We ran r²SCAN+rVV10 on the reaction O-B(OMe)2* + H2O → O-B(OH)(OMe)* + MeOH (co-reactant's ligand exchange; following O-H* + B(OMe)3 → O-B(OMe)2* + MeOH; the grafted B is bonded to one O of the surface) on SiO2(101) (α-cristobalite, 4.9 single silanols/nm²) (computational cell spanning 1.63 nm^2) and found that its lower limit of the transition-state imaginary vibrational frequency is 884 cm-1.